Simulation summary

Formula & Case & Method & Remark & Result \\
\hline
low-cristobalite SiO$_2$(101) carrying 4.9 single (Q³) SiOH groups per 100 Å² & reaction Ga-O-H* + GaMe3 → Ga-O-GaMe2* + CH4 (next cycle's ligand exchange; following O-H* + GaMe3 → O-GaMe2* + CH4 and then O-GaMe2* + H2O → O-GaMe(OH)* + CH4 and then O-GaMe(OH)* + H2O → O-Ga(OH)2* + CH4; the grafted Ga is bonded to one O and one OH of the surface), periodic cell with a 1.63 nm² cross section & r²SCAN+rVV10 & this method missed its lab check on barriers; a higher saddle may lie on the way; a lower path may exist; the starting surface has a lower form & transition-state energy above the adsorbed reactants 1.03 eV; barrier height measured from the separated reactants 0.05 eV; reverse activation energy relative to the adsorbed products 1.48 eV \\
Ge(001)-(2×1) with no spectator adsorbates around the reaction site & reaction GeCl3* → GeCl2* + Cl* (decomposition of an adsorbed fragment; the group's Cl moves to a surface Ge atom that is two bonds from its site, and its Ge atom bonds to a surface Ge atom that is two bonds from its site) at the two atoms of one dimer (Ge-GeCl3 and Ge-Cl), 2.56 nm² slab cell & rev-vdW-DF2//r²SCAN+rVV10 & r2SCAN+rVV10 missed its lab check on barriers; a higher saddle may lie on the way; a state with two lone dangling bonds may have a lower, spin-polarized form; other bonds change too & barrier height 0.67 eV; activation energy for the back reaction 0.50 eV \\
Si(100)-(2×1) slab fully H-capped at the dimers, one H per dimer atom & etch step (*Si)SiF3 + HF(g) + NH3(g) → *SiH + NH3(g) + SiF4(g) (HF breaking the last Si-Si back bond, with NH3 as the proton's relay; once the site has reacted with 2 HF), lateral cell area of 1.18 nm² & ωB97M-V//r²SCAN+rVV10 & r2SCAN+rVV10 missed its lab check on barriers; a higher saddle may lie on the way & ΔE‡ relative to the adsorbed state 0.64 eV \\
a-Si$_3$N$_4$ surface at coverages of 4.3 nm⁻² for NH$_2$ and 4.3 nm⁻² for NH & etch step (*N)3Si(NH2) + HF(g) → (*N)2SiF(NH2) + *NH (HF breaking the Si-N back bond), scission of the 1.79 Å bond at the Si with starting Si-N bonds of 1.73, 1.73, 1.79 and 1.79 Å, in-plane cell area 1.16 nm² & RPBE//r²SCAN+rVV10 & r2SCAN+rVV10 missed its lab check on barriers; a higher saddle may lie on the way; its edge-sharing tetrahedra may be unusually reactive; one patch of a glass that a learned potential made; one site of one small amorphous model; the surface is metastable, as it has a lower form & intrinsic activation barrier (referenced to the adsorbed reactants) 1.05 eV; energy of the transition state with respect to the infinitely separated reactants 0.41 eV \\